First-principles data

Al5P4As (I-4m2), -1.2% uniaxial strain along [100] by DFT-r2SCAN (remark: without LO-TO splitting) => highest optical phonon frequency at Γ 485 cm⁻¹
BGa2Pd3 (Pmm2, No. 25) by r2SCAN+SOC (remark: doubtful: it includes the strain energy of another functional's geometry) => formation energy from the elements -0.30 eV per atom
Mg3CdZn2O6 (P3m1) by DFT-PBEsol => m_e* 0.28 m_0
MgCd4S2Se3 (R3m) by DFT-r2SCAN => harmonic mean of the directional hole effective masses 0.367 m_0
Na2Rh (Fm-3m, No. 225) by DFT-PBEsol => volume per atom 25.2 A^3/atom
PtSrZn2 (R-3m, No. 166) by DFT-PBEsol => elastic-constant Debye temperature T_D 201.7 K
AlBi4In4P (I-4m2, No. 119) by TASK => N(E) within ~0.2 eV of E_F 0.033 states/eV per atom
HfMoTaW (Pmmm, No. 47) by DFT-HSE06 (remark: without LO-TO splitting) => highest optical phonon frequency at Γ 205 cm⁻¹
ordered Mg0.25Cd0.75Se0.5S0.5 (Cmm2, No. 35) by r2SCAN+D3(BJ)-ATM => formation energy from the elements -0.99 eV per atom
Hg7S2Se2Te3 (R3m, No. 160) by Stillinger-Weber (force field) => compression modulus 49 GPa
O4WZr (Pc, No. 7) by DFT-HSE06 (remark: doubtful) => calculated bandgap 0.30 eV
CoRu5Ta2 (I4/mmm, No. 139), at 3 GPa by DFT-PBEsol (remark: without LO-TO splitting) => highest optical phonon frequency at Γ 263 cm⁻¹
CuAu-ordered In0.5Ga0.5P (P-4m2, No. 115) by DFT-HSE06 (remark: doubtful: it includes the strain energy of another functional's geometry) => formation energy from the elements -0.39 eV per atom
pyrochlore Cd2O7Ta2 by DFT-PBEsol => formation energy from the elements -2.28 eV per atom
GaNb (Cmcm, No. 63) by DFT (LDA) (remark: doubtful: it includes the strain energy of another functional's geometry) => formation energy from the elements -0.36 eV per atom
Ag2PbS4Zn (I-42m, No. 121), at 3 GPa by PET-OMat-S (machine-learned potential) => lowest ω_opt(Γ) (< 0 if imaginary) 39.96 cm⁻¹
HfS4Se2Zr2 (P-3m1, No. 164) by rVV10 => formation energy from the elements -1.57 eV per atom
CPb2Si5 (Cmm2, No. 35) by WC => calculated bandgap 0.00 eV
TaAlB4 (P6/mmm) by DFT-PBEsol => calculated bandgap 0.00 eV
ordered AgGa0.5Al0.5O2 (I-4, No. 82) by DD-r2SCANH => calculated min. direct gap 3.189 eV
GeS2 (Fdd2, No. 43), +3% shear strain between [001] and [010] by DFT-PBEsol => lowest ω_opt(Γ) (< 0 if imaginary) 28.70 cm⁻¹, mean electronic dielectric constant ε_∞ 4.751, directionally averaged long-wavelength refractive index 2.180 [experimental value: unstrained GeS2 (orthorhombic, Fdd2): refractive index = 2.25 (single crystal, least principal value, yellow light)]
Mg3Pt2ZnSi2 (P3m1) by DFT-PBEsol => lowest ω_opt(Γ) (< 0 if imaginary) 70.85 cm⁻¹, phonon-limited basal-plane resistivity at 300 K 15.42 μΩ·cm, electron-phonon interaction constant lambda 0.668, average distance an electron travels between collisions at 300 K 9.357 nm
Cu4Sc3Si4Y (C2/m, No. 12) by BEEF-vdW => N(E) within ~0.4 eV of E_F 0.439 states/eV per atom
Pb3S4Sn (R-3m, No. 166) by SG4 => volume per atom 25.0 A^3/atom